{"formula": "SrCs2F4", "sg": "I4/mmm", "case": "at 2 GPa", "xc": "r2SCAN meta-GGA", "atomic volume [A^3/atom]": 22.7}
{"formula": "LiZn2AlSe4", "sg": "I-4", "xc": "r2SCAN meta-GGA", "directionally averaged hole effective mass (harmonic mean) [mₑ]": 0.446}
{"formula": "Ga2GeS", "sg": "R-3m", "xc": "DFT (PBEsol)", "remark": "without LO-TO splitting", "highest optical phonon frequency at Γ [cm-1]": 173}
{"formula": "TaN", "sg": "P63/mmc", "xc": "AM05", "calculated band gap Eg [eV]": 0.00, "measured": "TaN (ε, hexagonal B35): band gap 0 eV (a metal, no gap)"}
{"formula": "Ti3CO8", "sg": "P1", "xc": "HSE06 hybrid DFT", "atomic volume [A^3/atom]": 19.2}
{"formula": "ZnLaAs", "sg": "P3m1", "xc": "HSE06 hybrid DFT", "near-Fermi-level density of states (DOS, window half-width ≈ 0.2 eV) [states/eV per atom]": 0.055}
{"formula": "Pd4Au", "sg": "Immm", "xc": "PET-OMAD-S (machine-learned potential)", "bulk modulus B [GPa]": 178}
{"formula": "Zn2Cu3Sb", "sg": "P-3m1", "xc": "SevenNet-l3i5 (machine-learned potential)", "atomic volume [A^3/atom]": 15.4}